First-principles data

Q: What does DFT (r2SCAN) give for He hopping between interstitial positions in AlIr (space group Pm-3m, no. 221) (at the highest saddle for diffusion in three dimensions, He next to 2 Al and 2 Ir) (remark: the real crystal is probably full of vacancies, unlike this ideal one)?
A: The net Bader charge of helium is -0.20 e and the He Bader volume is 3.6 Å³.

Q: What does r2SCAN+rVV10 give for one He atom in MgSiO3 (amorphous) (at one cell's lowest site, centred 2.37 Å from the nearest atom of the undisturbed glass, closest contact He to O 2.48 Å, at rest) (remark: a learned potential made the glass)?
A: The QTAIM charge of He is -0.02 e, the maximum host-atom displacement is 0.11 Å and the ΔE_strain of the amorphous host is 0.02 eV.

Q: What does DFT (r2SCAN) give for one He atom captured by the Ti monovacancy in Si2Ti (space group Cmcm, no. 63) (He next to 10 Si)?
A: The net Bader charge of helium is -0.09 e and the He Bader volume is 5.1 Å³.

Task: estimate the r2SCAN+rVV10 result for one He atom in Y2Si2O7 (amorphous) (at one cell's lowest site, centred 2.56 Å from the nearest atom of the undisturbed glass, closest contact He to O 2.60 Å, at rest) (remark: a learned potential made the glass).
Answer: QTAIM charge of He -0.02 e, maximum host-atom displacement 0.04 Å and ΔE_strain of the amorphous host 0.01 eV

Q: What does DFT (r2SCAN) give for the He interstitial in NW (space group Pm-3m, no. 221) (most stable site, He next to 6 N)?
A: The net Bader charge of helium is -0.06 e and the He Bader volume is 4.0 Å³.